Ag4FeO3 (space group Cc) was studied in PBE+U, where its net spin moment equals 0.00 μB/atom.
Within BLYP, FeCoPdAu (space group Pmmm) is found to have a net spin moment of 1.24 μB/atom.
Within DFT-LDA, CoNi2Cu (space group P2/m) is found to have a net spin moment of 0.64 μB/atom.
Within RPBE, Ba2MnSnO6 (space group P-3m1) (+1% uniaxial strain along [0001]) is found to have a net spin moment of 0.30 μB/atom.
Within PBE+U, ZnMnSeS (space group P3m1) is found to have a net spin moment of 1.25 μB/atom.
Cu2Mn2AsSb (space group P21/m) (uniaxially strained by -1.5% along [100]) was studied in GGA-PBE, where its net spin moment equals 1.24 μB/atom.
MnPt4Ni3 (space group P4mm) was studied in GGA-PBEsol, where its net spin moment equals 0.78 μB/atom.
Within r2SCAN meta-GGA, TiZn2 (space group P63/mmc) is found to have a net spin moment of 0.47 μB/atom.
Within r2SCAN meta-GGA, BaTi2HfO6 (space group R32) is found to have a net spin moment of 0.19 μB/atom.
Ni3TeO6 (trinickel tellurate) (space group R3) was studied in B3LYP, where its net spin moment equals 0.20 μB/atom.
NiZn3 (space group Pm-3m) (on the lattice of NiPt3) was studied in GGA-PBEsol, where its net spin moment equals 0.00 μB/atom.
Within r2SCAN meta-GGA, C15 TaCo2 (space group Fd-3m) (+3.6% uniaxial strain along [001]) is found to have a net spin moment of 1.15 μB/atom.
Within GGA-PBEsol, Li3Ni3TeO8 (space group R-3m) (under biaxial strain of -1.6% in the (0001) plane) is found to have a net spin moment of 0.33 μB/atom.
Within LAK, Fe4Co2PtNi (space group Amm2) is found to have a net spin moment of 2.09 μB/atom.
Within r2SCAN meta-GGA, KNa4MnO4 (space group Pmn21) is found to have a net spin moment of 0.40 μB/atom.
Fe2Co3Pt (space group Cmmm) was studied in GGA-PBE, where its net spin moment equals 1.84 μB/atom.
TiReS2Se2 (space group P-6m2) (under biaxial strain of -0.75% in the (0001) plane) was studied in PBE+D3(BJ) (remark: doubtful), where its net spin moment equals 0.12 μB/atom.
CdCl2-type NiCl2 (space group R-3m) (-1.5% biaxial strain in the (0001) plane) was studied in PBE+D3(BJ), where its net spin moment equals 0.67 μB/atom.
SrBaRu2O6 (space group P4/mmm) (under biaxial strain of -1.5% in the (001) plane) was studied in revPBE, where its net spin moment equals 0.34 μB/atom.
Within HSE06 hybrid DFT, EuGaO3 (space group C2/m) is found to have a net spin moment of 1.20 μB/atom.
Within GGA-PBEsol, La2VAlO6 (space group P4/mmm) is found to have a net spin moment of 0.17 μB/atom.
spinel MnRh2O4 (under biaxial strain of +2.4% in the (001) plane) was studied in GGA-PBEsol, where its net spin moment equals 0.00 μB/atom.
Within vdW-DF-cx, Fe6PtPd (space group P4/mmm) is found to have a net spin moment of 2.08 μB/atom.
In experiments on GdCl3 (P63/m), the saturation moment per atom is 1.75 μB. GdCl3 (space group P63/m) was studied in r2SCAN meta-GGA, where its net spin moment equals 1.75 μB/atom.
Within GGA-PBE, Zr2Co12AlSn11 (space group P-6m2) is found to have a net spin moment of 0.00 μB/atom.
Within r2SCAN meta-GGA, CuCoF5 (space group Pnma) is found to have a net spin moment of 0.00 μB/atom.
FeS (iron monosulfide) (space group Fm-3m) was studied in GGA-PBEsol (remark: not the ground state), where its net spin moment equals 1.31 μB/atom.
Within PBE+D3(BJ), Mo3ReS8 (space group P-6m2) (under biaxial strain of +3% in the (0001) plane, other dimensions fixed) is found to have a net spin moment of 0.04 μB/atom.
Within rSCAN, CrVO4 (chromium(III) vanadate) (space group Cmmm) (input structure: Cmmm, No. 65) is found to have a net spin moment of 0.50 μB/atom.
MnFeCo3Pd3 (space group Pmmm) (+4.5% shear strain between [100] and [001]) was studied in optB88-vdW, where its net spin moment equals 1.36 μB/atom.
When FeSi (phase not stated) is measured, the saturation moment per atom is 0.1 μB (5 K, disordered alloy, per Fe atom, magnetisation measurements). FeSi (iron monosilicide) (space group C2/m) was studied in GGA-PBE, where its net spin moment equals 0.54 μB/atom.
Rb2AgFe3F12 (space group C2/m) was studied in PBE+U, where its net spin moment equals 0.28 μB/atom.